r2SCAN gives the Mg-Cu-Ga compound Mg7Cu2Ga2 [C2/m, no. 12] a states at the Fermi level per eV per atom of its element (Cu 3d) of 0.067, a states at the Fermi level per eV per atom of its element (Ga 4s) of 0.088 and a states at the Fermi level per eV per atom of its element (Ga 4p) of 0.45.

r2SCAN gives cobalt niobium sulfide (CoNb3S6) [P6_322, no. 182] a states at the Fermi level per eV per atom of its element (Co 3d) of 0.38, a states at the Fermi level per eV per atom of its element (Nb 4d) of 0.78 and a states at the Fermi level per eV per atom of its element (S 3p) of 0.13.

r2SCAN gives Sc14HfZr [Amm2] a states at the Fermi level per eV per atom of its element (Sc 3d) of 0.71, a states at the Fermi level per eV per atom of its element (Hf 5d) of 1.01 and a states at the Fermi level per eV per atom of its element (Zr 4d) of 0.91.

r2SCAN predicts that the Ti-Ir-Pt-In compound Ti3IrPtIn3 [P-6, no. 174] has a states at the Fermi level per eV per atom of its element (Ti 3d) of 0.87, a states at the Fermi level per eV per atom of its element (Ir 5d) of 0.25, a states at the Fermi level per eV per atom of its element (Pt 5d) of 0.32, a states at the Fermi level per eV per atom of its element (In 5s) of 0.027 and a states at the Fermi level per eV per atom of its element (In 5p) of 0.14.

r2SCAN predicts that the Hf-Zr-Co compound HfZr2Co [Cmcm, no. 63] has a states at the Fermi level per eV per atom of its element (Hf 5d) of 0.83, a states at the Fermi level per eV per atom of its element (Zr 4d) of 0.68 and a states at the Fermi level per eV per atom of its element (Co 3d) of 0.39.

r2SCAN predicts that HfOsSi [Ima2] has a states at the Fermi level per eV per atom of its element (Hf 5d) of 0.24, a states at the Fermi level per eV per atom of its element (Os 5d) of 0.36 and a states at the Fermi level per eV per atom of its element (Si 3p) of 0.088.

r2SCAN gives Pt7Ge2B2 [Cmmm, no. 65] a states at the Fermi level per eV per atom of its element (Pt 5d) of 0.18, a states at the Fermi level per eV per atom of its element (Ge 4s) of 0.043, a states at the Fermi level per eV per atom of its element (Ge 4p) of 0.19 and a states at the Fermi level per eV per atom of its element (B 2p) of 0.14.

r2SCAN predicts that the Ca-Rh-Zn-Sn compound Ca2Rh4ZnSn3 [P-4m2, no. 115] has a states at the Fermi level per eV per atom of its element (Ca 3d) of 0.30, a states at the Fermi level per eV per atom of its element (Rh 4d) of 0.42, a states at the Fermi level per eV per atom of its element (Zn 3d) of 0.011, a states at the Fermi level per eV per atom of its element (Sn 5s) of 0.061 and a states at the Fermi level per eV per atom of its element (Sn 5p) of 0.41.

r2SCAN+rVV10 gives Tl3U3NpS8 [R-3m] a states at the Fermi level per eV per atom of its element (S 3p) of 0.044.

r2SCAN gives the Co-Ni-Cu compound CoNiCu [P4/nmm, no. 129] a states at the Fermi level per eV per atom of its element (Co 3d) of 0.72, a states at the Fermi level per eV per atom of its element (Ni 3d) of 0.72 and a states at the Fermi level per eV per atom of its element (Cu 3d) of 0.15.

r2SCAN gives Mg3Au2Al [Ibam] a states at the Fermi level per eV per atom of its element (Au 5d) of 0.052 and a states at the Fermi level per eV per atom of its element (Al 3p) of 0.50.

r2SCAN predicts that Mg2CoIrAs2 [Ibam] has a states at the Fermi level per eV per atom of its element (Co 3d) of 0.56, a states at the Fermi level per eV per atom of its element (Ir 5d) of 0.38, a states at the Fermi level per eV per atom of its element (As 4s) of 0.019 and a states at the Fermi level per eV per atom of its element (As 4p) of 0.30.

r2SCAN predicts that calcium lanthanum platinum germanide (CaLaPtGe2) [C2/m, no. 12] has a states at the Fermi level per eV per atom of its element (Ca 3d) of 0.24, a states at the Fermi level per eV per atom of its element (La 5d) of 0.54, a states at the Fermi level per eV per atom of its element (La 4f) of 0.073, a states at the Fermi level per eV per atom of its element (Pt 5d) of 0.29, a states at the Fermi level per eV per atom of its element (Ge 4s) of 0.012 and a states at the Fermi level per eV per atom of its element (Ge 4p) of 0.42.

r2SCAN predicts that Zr6CON2 [R3] has a states at the Fermi level per eV per atom of its element (Zr 4d) of 0.55, a states at the Fermi level per eV per atom of its element (C 2p) of 0.16, a states at the Fermi level per eV per atom of its element (O 2p) of 0.051 and a states at the Fermi level per eV per atom of its element (N 2p) of 0.086.

r2SCAN predicts that ordered Ba0.5Sr0.5NiAs2 [Amm2, no. 38] has a states at the Fermi level per eV per atom of its element (Ba 5d) of 0.17, a states at the Fermi level per eV per atom of its element (Sr 4d) of 0.13, a states at the Fermi level per eV per atom of its element (Ni 3d) of 0.49, a states at the Fermi level per eV per atom of its element (As 4s) of 0.030 and a states at the Fermi level per eV per atom of its element (As 4p) of 0.30.

r2SCAN predicts that the Mg-Zn-Ga compound Mg6Zn2Ga [Immm, no. 71] has a states at the Fermi level per eV per atom of its element (Zn 3d) of 0.006, a states at the Fermi level per eV per atom of its element (Ga 4s) of 0.064 and a states at the Fermi level per eV per atom of its element (Ga 4p) of 0.43.

r2SCAN gives tantalum aluminum germanide (Ta2Al5Ge5) [Cmcm, no. 63] a states at the Fermi level per eV per atom of its element (Ta 5d) of 0.26, a states at the Fermi level per eV per atom of its element (Al 3p) of 0.10, a states at the Fermi level per eV per atom of its element (Ge 4s) of 0.029 and a states at the Fermi level per eV per atom of its element (Ge 4p) of 0.16.

r2SCAN gives La2MgNi4Si3 [P-4m2] a states at the Fermi level per eV per atom of its element (La 5d) of 0.60, a states at the Fermi level per eV per atom of its element (La 4f) of 0.074, a states at the Fermi level per eV per atom of its element (Ni 3d) of 0.53 and a states at the Fermi level per eV per atom of its element (Si 3p) of 0.43.

r2SCAN gives radium mercury fluoride (Ra2HgF8) [Immm, no. 71] a states at the Fermi level per eV per atom of its element (Ra 6d) of 0.013, a states at the Fermi level per eV per atom of its element (Hg 5d) of 1.38 and a states at the Fermi level per eV per atom of its element (F 2p) of 0.61.

r2SCAN gives the Ti-Nb-Al compound Ti6Nb2Al [C2/m, no. 12] a states at the Fermi level per eV per atom of its element (Ti 3d) of 1.02, a states at the Fermi level per eV per atom of its element (Nb 4d) of 0.84 and a states at the Fermi level per eV per atom of its element (Al 3p) of 0.24.

r2SCAN predicts that IrAl5 [I4/mcm] has a states at the Fermi level per eV per atom of its element (Ir 5d) of 0.12 and a states at the Fermi level per eV per atom of its element (Al 3p) of 0.19.

r2SCAN gives La8Ge5Sb [I-4, no. 82] a states at the Fermi level per eV per atom of its element (La 5d) of 1.05, a states at the Fermi level per eV per atom of its element (La 4f) of 0.075, a states at the Fermi level per eV per atom of its element (Ge 4s) of 0.009, a states at the Fermi level per eV per atom of its element (Ge 4p) of 0.10, a states at the Fermi level per eV per atom of its element (Sb 5s) of 0.007 and a states at the Fermi level per eV per atom of its element (Sb 5p) of 0.068.

r2SCAN+rVV10 predicts that aluminum chromium vanadium telluride (AlCr3VTe8) [R3m, no. 160] has a states at the Fermi level per eV per atom of its element (Al 3p) of 0.014, a states at the Fermi level per eV per atom of its element (Cr 3d) of 0.11, a states at the Fermi level per eV per atom of its element (V 3d) of 0.79, a states at the Fermi level per eV per atom of its element (Te 5s) of 0.004 and a states at the Fermi level per eV per atom of its element (Te 5p) of 0.13.

r2SCAN gives silver gold fluoride (Ag7AuF12) [Immm, no. 71] a states at the Fermi level per eV per atom of its element (Ag 4d) of 0.36, a states at the Fermi level per eV per atom of its element (Au 5d) of 0.081 and a states at the Fermi level per eV per atom of its element (F 2p) of 0.11.

r2SCAN+rVV10 predicts that lanthanum gadolinium oxide (La3GdO) [Pm-3m, no. 221] has a states at the Fermi level per eV per atom of its element (La 5d) of 0.81, a states at the Fermi level per eV per atom of its element (La 4f) of 0.093, a states at the Fermi level per eV per atom of its element (Gd 5d) of 0.77, a states at the Fermi level per eV per atom of its element (Gd 4f) of 0.023 and a states at the Fermi level per eV per atom of its element (O 2p) of 0.029.

r2SCAN predicts that the La-Ag-Zn compound La2Ag2Zn15 [R-3m, no. 166] has a states at the Fermi level per eV per atom of its element (La 5d) of 1.08, a states at the Fermi level per eV per atom of its element (La 4f) of 0.11, a states at the Fermi level per eV per atom of its element (Ag 4d) of 0.038 and a states at the Fermi level per eV per atom of its element (Zn 3d) of 0.008.

r2SCAN+rVV10 predicts that barium ruthenium zinc nitride (Ba2RuZnN) [P4/mmm, no. 123] has a states at the Fermi level per eV per atom of its element (Ba 5d) of 0.60, a states at the Fermi level per eV per atom of its element (Ru 4d) of 0.60, a states at the Fermi level per eV per atom of its element (Zn 3d) of 0.005 and a states at the Fermi level per eV per atom of its element (N 2p) of 0.16.

r2SCAN predicts that FeGeO [Amm2] has a states at the Fermi level per eV per atom of its element (Fe 3d) of 0.45, a states at the Fermi level per eV per atom of its element (Ge 4s) of 0.054, a states at the Fermi level per eV per atom of its element (Ge 4p) of 0.20 and a states at the Fermi level per eV per atom of its element (O 2p) of 0.074.

r2SCAN gives the Sc-Ni-Pd-In compound Sc4Ni2PdIn [R-3m, no. 166] a states at the Fermi level per eV per atom of its element (Sc 3d) of 0.57, a states at the Fermi level per eV per atom of its element (Ni 3d) of 0.43, a states at the Fermi level per eV per atom of its element (Pd 4d) of 0.17, a states at the Fermi level per eV per atom of its element (In 5s) of 0.024 and a states at the Fermi level per eV per atom of its element (In 5p) of 0.23.

r2SCAN gives the Sc-Cu-Au compound ScCuAu4 [P4/mmm, no. 123] a states at the Fermi level per eV per atom of its element (Sc 3d) of 0.60, a states at the Fermi level per eV per atom of its element (Cu 3d) of 0.12 and a states at the Fermi level per eV per atom of its element (Au 5d) of 0.062.

r2SCAN predicts that Ca2Pd2Si [C2/c] has a states at the Fermi level per eV per atom of its element (Ca 3d) of 0.35, a states at the Fermi level per eV per atom of its element (Pd 4d) of 0.21 and a states at the Fermi level per eV per atom of its element (Si 3p) of 0.78.

r2SCAN predicts that FeRh6Cu [P4/mmm] has a states at the Fermi level per eV per atom of its element (Fe 3d) of 0.36, a states at the Fermi level per eV per atom of its element (Rh 4d) of 1.10 and a states at the Fermi level per eV per atom of its element (Cu 3d) of 0.35.